Calculated properties

1. dehydrated surface of amorphous SiO2 bearing strained, exposed Si centers and 1.4 free OH groups per square nanometer, reaction [C4H9S]* + Hf(NMe2)4 → NMe2* + [C4H9S]Hf(NMe2)3 (Hf(NMe2)4 = tetrakis(dimethylamido)hafnium) at a full inhibitor layer of butanethiol (bound by BuSH → C4H9S* + H*; 0.7 per nm²), supercell area 1.45 nm², p_gas = 10 Pa: transition-state theory on r2SCAN+rVV10 (remark: not checked against measurements; an unconfirmed saddle; one patch of a glass that a learned potential made; the separated products may be too high; the slab has a lower form; with estimated vibrations) log10 of the net rate per site in s⁻¹, ignoring competing reactions (150 °C) -7.4, log10 of the net rate per site in s⁻¹, ignoring competing reactions (250 °C) -4.5, log10 of the net rate per site in s⁻¹, ignoring competing reactions (350 °C) -5.0